DFT results

| compound | symmetry | case | functional | heat of formation [eV/atom] | experiment |
|---|---|---|---|---|---|
| NiSbO₄ | I4₁md | - | DFT-r2SCAN | -1.33 | - |
| LiW₃Se₃ | Pmna | - | DFT-r2SCAN | -0.51 | - |
| CuAuS | Cmme | - | HSE06+D3 | -0.06 | - |
| CsAu₃Tl₂Sb₂ | R-3m | no spin | r2SCAN+rVV10 | -0.21 | - |
| Rb₂MoCl₆ | Fm-3m | - | DFT-PBE | -1.47 | formation enthalpy = -1479 kJ/mol, or -1.703 eV/atom (single crystal, 298 K) |
| Mn₂Ni₃As₃ | P6₃/mcm | - | DFT-r2SCAN | -0.25 | - |
| NaTcAs | P4/nmm | - | DFT-r2SCAN | -0.36 | - |
| TaIrSi | P-62m | - | DFT-r2SCAN | -0.77 | - |